First-principles data

Crystal & Symmetry & System & Theory & Remark & Result \\
\hline
gas-phase dissociation nacnac⁺ (rearranged) → CH3NC(CH3)CHC(CH3)N⁺ (rearranged) + CH3 & - & parent molecule: the neutral radical of the N,N'-dimethyl-2,4-pentanediiminato ligand & ωB97M-V//ωB97X-D3(BJ) & not checked against measurements & dissociation energy at 0 K 4.04 eV \\
BHOC(CH3)(CHC(CH3)(O))* → acac* + BH* on Cu(111) & - & acac: acetylacetonate & RPBE//rev-vdW-DF2 & - & activation barrier from the adsorbed reactant 1.01 eV \\
the reaction SiFCH3* → CH3* + SiF* on Si-terminated CoSi2(111) & - & - & r²SCAN+rVV10//rev-vdW-DF2 & the same calculation in rev-vdW-DF2 missed its lab check & activation barrier from the adsorbed reactant 1.39 eV \\
amorphous mixed oxide of indium, gallium and zinc in the atomic proportions 1:4:1 & - & O atom (bonded to 3 Ga; 3.17 Å from the defect) at an O vacancy (charge +2; the missing O was bonded to 1 In and 2 Ga; nearest metals In at 2.2 Å, Ga at 2.7 Å, Ga at 2.8 Å, In at 3.3 Å and Ga at 3.5 Å) & DFT-r2SCAN & such values missed their lab check; a learned potential made the glass & quadrupole coupling C_Q of ¹⁷O 4.25 MHz; field-gradient asymmetry η 0.58 \\
the reaction Ni(tmeda)Cl2* + Al(CH3)2* → Ni(tmeda)Cl* + Al(CH3)2Cl* on Al/Ni-terminated NiAl(110) & - & tmeda: tetramethylethylenediamine & r²SCAN+rVV10//rev-vdW-DF2 & the same calculation in rev-vdW-DF2 missed its lab check; only an estimate, as no saddle converged; further bonds break past the saddle & activation barrier from the separately adsorbed reactants 0.04 eV \\
HfO2 with the antipolar Pbca structure & - & in-plane cell vectors of the polar phase's (011) plane scaled by -3% biaxial strain, own orientation of lowest energy & r²SCAN+rVV10 & not checked against measurements & shortest edge of the pseudocubic cell 5.001 Å; middle edge of the pseudocubic cell 5.033 Å; longest edge of the pseudocubic cell 5.074 Å \\
amorphous mixed oxide of indium, gallium and zinc in the atomic proportions 3:2:1 & - & In atom (bonded to 6 O; 2.70 Å from the defect) at an O vacancy holding two H (charge +2; as one H on metal and a hydroxyl; the missing O was bonded to 2 In, 1 Ga and 1 Zn; nearest metals Ga at 1.9 Å, Zn at 2.4 Å, In at 2.7 Å, In at 3.0 Å and In at 3.7 Å) & DFT-r2SCAN & not checked against measurements; a learned potential made the glass; without the cell's charged background, about 0.2 eV higher per unit of positive charge; with the core hole its sign may differ & initial-state In 1s binding-energy shift (relative to its element's mean in the defect-free film) 0.04 eV; initial-state In 1s binding-energy shift (relative to the same atom without the defect) 0.29 eV \\
a 4-atom Ag cluster on monolayer MoS2 & - & unreacted with the surface & DFT-PBEsol & the same calculation in r2SCAN+rVV10 missed its lab check & energy of the heaped or upright form less the flat-lying form -0.19 eV \\
gas-phase bond fission of CFCl3 yielding CCl3 + F & - & - & PBE0-D3(BJ)//ωB97X-D3(BJ) & not checked against measurements & bond dissociation energy at 0 K 4.32 eV \\
amorphous InGaZnO4 (a-InGaZnO4) & - & O atom (bonded to 2 In, 1 Ga and 1 Zn; 2.92 Å from the defect) at an O vacancy holding one H (charge -1; as H on metal; the missing O was bonded to 2 In and 1 Zn; nearest metals In at 1.9 Å, Zn at 2.2 Å, In at 2.2 Å, Ga at 3.3 Å and Ga at 3.6 Å) & DFT-r2SCAN & such values missed their lab check; a learned potential made the glass; it may ionize in a larger cell; metals trap two of the electrons, and in HSE06 such forms are almost never as stable as charge +1; includes a lasting rearrangement of the glass; the sign means little, as η is near 1 & quadrupole coupling C_Q of ¹⁷O -2.24 MHz; field-gradient asymmetry η 0.90 \\
gaseous Ni(O)H⁻ & - & triplet, anion of: hydridooxonickel & ωB97X-D3(BJ) & - & Ni-O distance 1.656 Å; Ni-H distance 1.626 Å; H-Ni-O angle 180 degrees \\
gas-phase DEA reaction ReO2Cl2 + e⁻ → ReOCl2 + O⁻ & - & - & r²SCAN-D4//ωB97X-D3(BJ) & not checked against measurements & thermochemical threshold energy at 0 K 4.57 eV \\
BH2N(CH3)2 adsorbed on Mo(111) & - & - & rev-vdW-DF2 & this method missed its lab check & adsorption energy (negative if bound) -1.92 eV; formation energy (against BH3(g), NH3(g), CH4(g) and H2(g)) -1.71 eV \\
interstitial H in a non-crystalline In-Ga-Zn mixed oxide (In:Ga:Zn = 4:2:3 by moles of metal) & - & - & HSE06 (relaxed in HSE06) & a learned potential made the glass; not checked against measurements; the RPA puts such levels lower in energy; some of its traps are shallow in r2SCAN, and may ionise in a larger cell & standard deviation over samples of the transition level (+1/-1, between each charge's most stable site) 0.24 eV \\
alpha-quartz silicon(IV) oxide & - & F–F defect pair (F_O–F_i), charge -1, spin 1/2, about C1 symmetry, nucleus: O with 2 Si at 1.60 to 1.69 Å, 3.41 Å from the atom with the most spin & r²SCAN on HSE06 geometries & this charge is never the stable one & quadrupole coupling eQVzz/h of ¹⁷O -5.46 MHz; net spin on the atom (in its Voronoi cell) 0.023 electrons \\
alpha-Al2O3 & R-3c & Mg on Al's site next to interstitial H, charge +2, spin 1, about C1 symmetry, nucleus: H with 1 O at 0.99 Å, part of the defect, 2.9 Å from the atom with the most spin & PBEsol on HSE06 geometries & - & isotropic ¹H hyperfine coupling a -0.41 MHz; axial ¹H hyperfine coupling b (A∥ = a + 2b) 1.68 MHz; net spin on the atom (in its Voronoi cell) 0.001 electrons \\
H-covered Ru(0001) (θ = 1 ML, fcc sites) & - & N atom (bonded to 2 H, and to 2 Ru of the surface) of intact adsorbed NH2, surface concentration Γ = 0.99 nm⁻² & r²SCAN on r²SCAN+rVV10 geometries & at best metastable, as a reacted form is lower; a bond of the surface opens & Bader charge of N (ground state) -1.14 e; Bader charge of N (with the core hole, counting its charge) -1.20 e; adsorbate's gain of Bader electrons with the core hole (which overstates the charge transfer) 0.64 \\
substitutional F at the O site in a-InGaZnO with In:Ga:Zn = 2:1:3 & - & O site with bonds to Zn (1.85, 2.10 Å) and In (2.15 Å) before defect formation, εF at the CBM, μ = ½E(F2) and ½E(O2) & DFT-r2SCAN & a learned potential made the glass; not checked against measurements; one site in one model & formation energy (charge +1) -1.89 eV \\
amorphous In-Ga oxide (In:Ga = 1:2) & - & In atom (neighbours O at 2.05, 2.05, 2.22, 2.27 and 2.27 Å; nearest metal Ga at 3.02 Å), defect-free, quenched sample 2 & r²SCAN ΔSCF & not checked against measurements; a learned potential made the glass & core-level In 3d binding-energy shift (relative to its element's mean in the defect-free film) 0.16 eV \\
Hf0.5Zr0.5O2 in space group Pca2₁ (No. 29) & - & (001) film with εxx = εyy = -1% in the film plane, one quasirandom Hf16Zr16O64 supercell, monodomain, index 1 for the long axis, index 3 for the polarization direction relative to fluorite & DFT-r2SCAN & not checked against measurements & piezoelectric constant e33 -1.04 C/m²; piezoelectric constant e31 -1.38 C/m²; piezoelectric constant e32 -1.62 C/m²; piezoelectric constant e15 -0.17 C/m²; piezoelectric constant e24 0.75 C/m² \\
aqueous cleavage of the Ga-O bond of Ga(OH)2(H2O)-OIn(OH)2(H2O) (a cluster model of an oxide of In, Ga, Zn or Sn, such as IGZO or ITO) by oxalic acid & - & 3 additional explicit water molecules, 1 M etchant, pathway in which the metal first binds the incoming group & ωB97M-V/SMD//B3LYP-D4 & this method missed its lab check; the metal has fewer neighbors than in many solids, so may react far more easily than its film; the metal may hold too few waters; ωB97M-V's barriers on metals are below measured ones; forms with a further bridge, which can be much lower, were left out & Gibbs energy barrier at 25 °C (largest rise from the reactants or any minimum reached first) 42.9 kJ/mol; log10 of the Eyring rate per bond in s⁻¹ (25 °C, 1 mol/L of etchant) 5.3 \\
amorphous Si3N4 with 4.3 NH2 and 4.3 NH per nm² & - & surface N atom (bonded to 2 H and Si, and to In of the adsorbate; 0.9 Å below the adsorbate-free surface's top heavy atom) beside intact adsorbed InMe3, coverage 0.86 per nm² & HSE06 ΔSCF on r²SCAN+rVV10 geometries & its lab check passed, but had no case like this; one small patch, and a learned potential made the glass; the surface is metastable, as it has a lower form; at best metastable, as a reacted form is lower & core-level N 1s binding energy (from the vacuum level of the adsorbate-free surface, calibrated to one measured line) 402.87 eV; core-level N 1s binding-energy shift (relative to the substrate's own line) 1.80 eV \\
appearance of I⁺ from gaseous InBrI under electron impact (co-products: InBr + 2 e⁻) & - & - & B2GP-PLYP-D3(BJ)//ωB97X-D3(BJ) & not checked against measurements & thermochemical threshold energy at 0 K 11.16 eV \\
electron-attachment-induced dissociation of gaseous CoBr into Br⁻ and a neutral cobalt atom & - & - & ωB97M-V//ωB97X-D3(BJ) & not checked against measurements; the double hybrid and the other functionals disagree & thermochemical threshold energy at 0 K 0.34 eV \\
Mg + Zr system (two neutral atoms in free space) & - & lowest state found, E(AB) − E(A) − E(B) & scalar-relativistic LDA & not checked against measurements & interaction energy (1.8 Å apart) 4.577 eV; interaction energy (2 Å apart) 1.930 eV; interaction energy (2.2 Å apart) 0.392 eV; interaction energy (2.4 Å apart) -0.422 eV; interaction energy (2.6 Å apart) -0.802 eV \\
amorphous mixed oxide of indium, gallium and zinc in the atomic proportions 2:2:1 & - & In atom (bonded to 6 O at 2.07 to 2.59 Å), quenched, defect-free, sample ID 2 & HSE06 on r²SCAN geometries & such values missed their lab check, which had only other elements; a learned potential made the glass & quadrupole coupling C_Q of ¹¹⁵In 265 MHz \\
BN (boron nitride) & F-43m & C–O defect pair (C_N–O_N), charge 0, atom: B with 1 C at 1.52 Å, 2 N at 1.54 Å and 1 O at 1.74 Å, 1.5 Å from the defect & DFT-r2SCAN & - & Bader charge of B (ground state) 2.11 e; change in the Bader charge of B (from the perfect crystal) -0.08 e \\
M-phase (P21/c) ZrO2 (-111) film with 5 layers of metal ions and vacuum on both sides & - & 6 H2O(ads) per side per cell, cell area 44 Å² & r²SCAN on r²SCAN+rVV10 geometries & not checked against measurements & energy relative to the bulk monoclinic (P21/c) phase and free H2O at 0 K -239.3 meV per cation \\
amorphous In-Ga-O with In:Ga = 3:1 & - & In atom (bonded to 6 O; 2.21 Å from the defect) at an O vacancy (charge +2; the missing O was bonded to 2 In and 2 Ga; nearest metals In at 2.2 Å, Ga at 2.4 Å, In at 2.5 Å, Ga at 2.6 Å and Ga at 3.4 Å) & DFT-r2SCAN & such values missed their lab check, which had only other elements; a learned potential made the glass; includes a lasting rearrangement of the glass & quadrupole coupling C_Q of ¹¹⁵In -177 MHz; field-gradient asymmetry η 0.87 \\
SiCH3 on Si-terminated tetragonal MoSi2(112) in the presence of preadsorbed oxygen (14.5 × 10¹⁴ atoms/cm²) & - & simulation cell of 1.24 nm² in the surface plane & optB88-vdW//rev-vdW-DF2 & the same calculation in rev-vdW-DF2 missed its lab check on clean surfaces; the surface itself rearranges; the layer rearranges into a higher form than its reference, and a lower one may exist; the layer has a lower arrangement that the search missed; may include a further rebuilding of the surface & formation energy (against CH4(g), SiH4(g) and H2(g)) 1.22 eV; change in adsorption energy from the clean surface (positive if weaker) 1.23 eV \\
half-Heusler MgCuSb & F-43m & relaxed using the r2SCAN functional & DFT-r2SCAN & - & mean Fermi velocity 5.99 ×10⁵ m/s \\
free-standing (111) slab of polar orthorhombic (Pca21) Hf0.5Zr0.5O2 with 5 cation layers & - & polar axis c, Hf and Zr in alternate planes, with 1 × (3 O replaced by 2 N) on each face per 45 Å² cell & r²SCAN+rVV10 & the same calculation in HSE06 missed its lab check; the k-mesh can miss a band edge & ionisation energy (from the bulk band edge, polarization's positive face) 5.91 eV; ionisation energy (from the bulk band edge, polarization's negative face) 7.20 eV \\